First-principles data

compound & space group & theory & K_0 [GPa] \\
\hline
AgCuIn₂Te₄ & I-42m, #121 & N12 & 43 \\